{"formula": "AgSnF6", "sg": "P-1", "case": "-3% (001) biaxial strain", "xc": "PBEsol", "calculated band gap [eV]": 0.00}
{"formula": "BaSr2MgGe2O8", "sg": "P-3m1", "case": "-4.5% (0001) biaxial strain", "xc": "GLLB-SC", "remark": "doubtful", "hole mass (harmonic mean over directions) [m_e]": 1.458}